Rb2InBiIBr5 (P1) / r2SCAN (remark: without LO-TO splitting) / highest Γ-point phonon frequency 147 cm⁻¹